Simulation summary

## Nb2CN (space group R3m, No. 160)
r²SCAN results
bulk modulus: 308 GPa